Task: estimate the r²SCAN+rVV10 result for KTb(C2O4)(SO4)·H2O in P21/c, No. 14.
Answer: mean Bader charge (K) 0.89 e, mean Bader charge (Tb) 2.34 e, mean Bader charge (H) 0.64 e, mean Bader charge (C) 1.76 e, mean Bader charge (S) 4.11 e and mean Bader charge (O) -1.35 e

Q: What does r²SCAN+rVV10 shifted to the HSE06 gap give for C3H14AgClN6OS3 in P-1, No. 2?
A: The refractive index at long wavelengths is 1.82, the electronic permittivity is 3.33, the refractive index at 589 nm is 1.87, the birefringence at long wavelengths is 0.129, the birefringence at 589 nm is 0.139 and the Abbe number is 25.

Task: estimate the DFT-r2SCAN result for cubic Laves phase NdIr2.
Answer: shear modulus 82.0 GPa, Young's modulus 216 GPa, Poisson ratio 0.32, density 15.7 g/cm³, hydrostatic bulk modulus 200 GPa and universal anisotropy index 0.15

Q: What does DFT-r2SCAN give for DyFe2Si2 in I4/mmm, No. 139?
A: The interband ε2 (3 eV) is 12 and the interband ε2 (5 eV) is 7.8.